At the r²SCAN+rVV10 level, C₂H₁₀N₂O₁₂S₄Zn₃ (C2/c) shows a √⟨u_a²⟩ of N at 298 K of 0.143 Å, a square root of the b-axis mean-square displacement of N at 298 K of 0.127 Å, a root mean square atomic displacement (N, ∥ c, 298 K) of 0.140 Å, a √⟨u_a²⟩ of H at 298 K of 0.201 Å, a square root of the b-axis mean-square displacement of H at 298 K of 0.189 Å and a root mean square atomic displacement (H, ∥ c, 298 K) of 0.196 Å.

At the r²SCAN level, LaAu₂O₄ (C2/c) shows a lanthanum phonon band centre of 127 cm-1, a gold phonon band centre of 132 cm-1 and an oxygen phonon band centre of 394 cm-1.

According to r²SCAN, CaY4Si3O13 (P63) (at 300 K) has a lattice thermal conductivity (kL) of 1.4 W/mK, a lattice thermal conductivity κl in the absence of isotopic disorder of 1.5 W/mK, a lattice thermal conductivity of a polycrystal with 100 nm grains of 1.4 W/mK, a phonon thermal diffusivity of 0.60 mm²/s, a volumetric specific heat at constant volume of 2.41 MJ/(m³ K) and a Cv-weighted anharmonic phonon linewidth as % of frequency of 4.3.

According to r²SCAN + spin-orbit coupling, negative charge carriers (e⁻) in HfZr₂Pd₄As₄ (Pm) (remark: The undoped crystal's own electrons and holes change the coefficient by 10 μV/K or more up to 10²¹ per cm³ at 300 K, up to 10²¹ at 600 K and up to 10²¹ at 900 K, and the second set's often at heavier doping and lower temperature too. Those values, of which some even have their sign reversed, hang on the overlap, and on giving electrons and holes the same relaxation time. r2SCAN can close a real gap. HSE06 gives these bands no gap) has a Seebeck coefficient S at T = 300 K and doping concentration 1e+18 cm⁻³ of -7 μV K⁻¹, a Seebeck coefficient S at T = 300 K and doping concentration 1e+19 cm⁻³ of -8 μV K⁻¹, a Seebeck coefficient S at T = 300 K and doping concentration 1e+20 cm⁻³ of -11 μV K⁻¹ and a Seebeck coefficient S at T = 300 K and doping concentration 1e+21 cm⁻³ of -20 μV K⁻¹.

According to r²SCAN, BaIr(PO4)2 (C2/m) has a heat of formation of -2.26 eV/atom.

At the r²SCAN + spin-orbit coupling level, Cu₂CdO₄ (I4₁/a) (remark: The undoped crystal's own electrons and holes change the coefficient by 10 μV/K or more up to 10¹⁹ per cm³ at 600 K and up to 10²⁰ at 900 K, and the second set's often at heavier doping and lower temperature too. Those values, of which some even have their sign reversed, hang on the gap, and on giving electrons and holes the same relaxation time. r2SCAN usually makes a gap too narrow. HSE06 gives these bands a gap of 1.76 eV) shows an intrinsic S at 300 K of -319 μV K⁻¹, an intrinsic S at 600 K of -265 μV K⁻¹ and an intrinsic S at 900 K of -240 μV K⁻¹.

According to r²SCAN, SmPdIn (P-62m) has an unscreened plasma energy ħω_pl of 3.5 eV, a root mean square electron velocity on the Fermi surface of 0.29 ×10⁶ m/s, a total density of states at EF (spin up + spin down) of 1.29 per eV per atom, an electron-phonon interaction constant λel-ph of 1.10, a transport electron-phonon coupling constant of 0.94 and an energy below which phonons contribute 50% of the transport coupling constant λtr of 11 meV.

At the r²SCAN+rVV10 level, Ho(OH)₂Cl (P2₁/m) shows a √⟨u_a²⟩ of Ho at 298 K of 0.075 Å, a square root of the b-axis mean-square displacement of Ho at 298 K of 0.065 Å, a root mean square atomic displacement (Ho, ∥ c, 298 K) of 0.089 Å, a √⟨u_a²⟩ of O at 298 K of 0.085 Å, a square root of the b-axis mean-square displacement of O at 298 K of 0.088 Å and a root mean square atomic displacement (O, ∥ c, 298 K) of 0.089 Å.

At the r²SCAN level, Rh₃VS₄ (P4̄3m) (T = 600 K) shows a frequency at which the normalised accumulated lattice thermal conductivity reaches 50% of 32 cm-1 and a frequency at which the normalised accumulated lattice thermal conductivity reaches 90% of 131 cm-1.

At the HSE level, K₂Pb₂Ge₂O₇ (P3̄) shows an optical permittivity ε_opt of 3.34, a refractive index (RI) of 1.83, a n_max − n_min of 0.164, a reflectance in the transparent region below the gap of 0.086 and a high-frequency polarizability α∞ of 24.0 Å³ per formula unit.

According to r²SCAN, Pd8In2Se (P4/mmm) has an a-axis resistivity at 300 K of 25 μΩ cm and a resistivity ρc at T = 300 K of 25 μΩ cm.

At the r²SCAN level, gamma-TeO₂ shows a refractive index for light polarized along the a axis of 2.108, a n (E ∥ b) of 2.092 and a n (E ∥ c) of 2.206. Experiment gives TeO2 (P41212) a refractive index of 2.26 (in the basal plane) and a refractive index of 2.412 (single crystal, at 633 nm, along c).

At the HSE level, SrSnSi3O9 (P-6c2) shows an optical permittivity ε_opt of 2.65, a refractive index (RI) of 1.63, a n_max − n_min of 0.009, a reflectance in the transparent region below the gap of 0.057 and a high-frequency polarizability α∞ of 15.9 Å³ per formula unit.

At the r²SCAN + spin-orbit coupling level, holes in Sr(PF₆)F (P1̄) shows a Seebeck coefficient S at T = 600 K and doping concentration 1e+18 cm⁻³ of 748 μV K⁻¹, a Seebeck coefficient S at T = 600 K and doping concentration 1e+19 cm⁻³ of 550 μV K⁻¹, a Seebeck coefficient S at T = 600 K and doping concentration 1e+20 cm⁻³ of 351 μV K⁻¹ and a Seebeck coefficient S at T = 600 K and doping concentration 1e+21 cm⁻³ of 151 μV K⁻¹.

At the PBEsol+U level, GdVO₃ (Pnma) shows a static εr of 20.2.

According to r²SCAN, Nb₂B₃ (Cmcm) (T = 600 K) (remark: metallic, and in good metals electrons carry most of the heat; by r2SCAN, their part is 62 W/(m K) at 300 K; the lattice part leaves out scattering by electrons, so may be too high) has an a-axis lattice thermal conductivity of 26 W/mK, a lattice thermal conductivity along the b axis of 17 W/mK and a c-axis lattice thermal conductivity of 31 W/mK.